DFT results

r²SCAN predicts that Nb2Ni2Zn3 [C2/m] (-2% uniaxial strain along [010]) has a longest distance from Ni to its first shell of neighbours of 2.880 Å and a mean transverse strain of 0.855 %.
r²SCAN predicts that monoclinic Pt2Ni3Al5 [C2/m] (+3% biaxial strain in the (001) plane) has a longest distance from Ni to its first shell of neighbours of 3.097 Å and a strain normal to the (001) plane of -2.178 %.
GGA-PBEsol predicts that Co21NiPt2 [Immm] (at 3 GPa) has a longest distance from Ni to its first shell of neighbours of 2.480 Å and a change in volume of -1.169 %.
GGA-PBEsol gives orthorhombic Ru2IrCo3Ni2 [Pmmm] (-1.5% biaxial strain in the (001) plane) a longest distance from Ni to its first shell of neighbours of 2.584 Å and a strain normal to the (001) plane of 1.523 %.
GGA-PBEsol gives monoclinic Fe2Pt5Ni3 [C2/m] (-2% uniaxial strain along [010]) a longest distance from Ni to its first shell of neighbours of 2.811 Å and a mean transverse strain of 0.810 %.
r²SCAN+rVV10 gives monoclinic NiAlCl6 [C2/m] (+3% biaxial strain in the (100) plane) a longest distance from Ni to its first shell of neighbours of 2.374 Å and a strain normal to the (100) plane of -1.265 %.
r²SCAN predicts that orthorhombic NiAgCu6 [Pmm2] (-1% biaxial strain in the (010) plane) has a longest distance from Ni to its first shell of neighbours of 2.587 Å and a strain normal to the (010) plane of 0.729 %.
GGA-PBEsol predicts that orthorhombic Mn2FeCo4Ni5 [Pmm2] (+1.5% biaxial strain in the (001) plane) has a longest distance from Ni to its first shell of neighbours of 2.512 Å and a strain normal to the (001) plane of -1.685 %.